DFT results

Task: estimate the vdW-DF-cx result for BiSb2Te4 [R-3m].
Answer: formation energy from the elements -0.08 eV atom⁻¹

Q: What does HSEsol give for ordered In0.5Al0.5P [Pna21]?
A: The formation energy from the elements is -0.51 eV atom⁻¹.

Q: What does DFT-r2SCAN give for cation-ordered orthorhombic ZnTiN2?
A: The formation energy from the elements is -1.07 eV atom⁻¹.

Task: estimate the r2SCAN+U result for Ni4V2O9 [P-3c1].
Answer: formation energy from the elements -1.74 eV atom⁻¹

Task: estimate the DFT-r2SCAN result for ReIr [P-3m1] (treated as non-magnetic).
Answer: formation energy from the elements -0.15 eV atom⁻¹

Q: What does r2SCAN+rVV10 give for ZnIn2TeS3 [P2/m]?
A: The formation energy from the elements is -0.71 eV atom⁻¹.

Q: What does DFT-r2SCAN give for monoclinic La2Ti2O7?
A: The formation energy from the elements is -3.64 eV atom⁻¹.

Task: estimate the r2SCAN+D4 result for AuGeTe3 [R3m].
Answer: formation energy from the elements -0.01 eV atom⁻¹

Q: What does DFT-r2SCAN give for Be2Ga2O5 [Ima2]?
A: The formation energy from the elements is -2.29 eV atom⁻¹.

Task: estimate the DFT-r2SCAN result for La4Ti2W7O27 [P321].
Answer: formation energy from the elements -2.82 eV atom⁻¹

Q: What does r2SCAN+rVV10 give for AgTaTe2 [P63mc]?
A: The formation energy from the elements is -0.17 eV atom⁻¹.

Task: estimate the DFT-r2SCAN result for BaCaAlTaO6 [F-43m].
Answer: formation energy from the elements -3.28 eV atom⁻¹

Task: estimate the r2SCAN+rVV10 result for La5Zn2O2 [Ima2].
Answer: formation energy from the elements -1.47 eV atom⁻¹

Task: estimate the DFT-r2SCAN result for RhPTe [P213].
Answer: formation energy from the elements -0.58 eV atom⁻¹

Task: estimate the r2SCAN+rVV10 result for Na2InBi [Fm-3m].
Answer: formation energy from the elements -0.31 eV atom⁻¹

Task: estimate the r2SCAN+rVV10 result for ordered ZnGa0.5Al0.5 [R3m].
Answer: formation energy from the elements 0.07 eV atom⁻¹

Task: estimate the DFT-r2SCAN result for KSc2InS4 [P2/m].
Answer: formation energy from the elements -1.77 eV atom⁻¹

Q: What does DFT-r2SCAN give for MoAlSi [P3212]?
A: The formation energy from the elements is -0.41 eV atom⁻¹.

Task: estimate the r2SCAN+U result for Cu3Nb7O19 [C2].
Answer: formation energy from the elements -2.59 eV atom⁻¹

Task: estimate the vdW-DF-cx result for MgAs2Te4 [R-3m].
Answer: formation energy from the elements -0.23 eV atom⁻¹

Q: What does DFT-r2SCAN give for Ge3SeS2 [P3m1]?
A: The formation energy from the elements is -0.17 eV atom⁻¹.

Q: What does r2SCAN+rVV10 give for Cu3InS4 [I-42m]?
A: The formation energy from the elements is -0.47 eV atom⁻¹.

Q: What does DFT-r2SCAN give for In3AsSe [R3m]?
A: The formation energy from the elements is -0.34 eV atom⁻¹.

Task: estimate the r2SCAN+rVV10 result for Zn3SbTe2 [P3m1].
Answer: formation energy from the elements -0.30 eV atom⁻¹